First-principles data

## La2PtAuGe4 (Amm2)
DFT-r2SCAN results
mean interband ε2 from 800 to 2500 nm: 41